[r²SCAN+rVV10] hydroxylated monoclinic ZrO2(-111), with 4.5 bridging OH per nm², surface Zr atom (bonded to 6 O, and to Cl of the adsorbate; 1.7 Å below the adsorbate-free surface's top heavy atom) beside reacted HCl (split into Cl (on Zr) and H (on O)), coverage 0.75 per nm² (remark: other products may be lower): shortest Zr-O bond distance = 2.08 Å, maximum bond distance r_max(Zr–O) = 2.27 Å, length of the Zr-Cl bond to the adsorbed species = 2.60 Å